First-principles data

DFT-HSE06 gives a silicon vacancy (V_Si) near the interface of SiO2 with (110)-oriented Si0.75Ge0.25 coherently strained to silicon (0.8 Å into the Si0.75Ge0.25 from interface 1, at a site bonded to 1 O + 3 Si) (remark: one site in one model; shallow levels aren't counted; includes a wider rearrangement of the stack; a charge may be bound only by the small cell) a stable charge with the Fermi level at the VBM of Si0.75Ge0.25 of 0.00 e and a stable charge with the Fermi level at the CBM of Si0.75Ge0.25 of -1 e.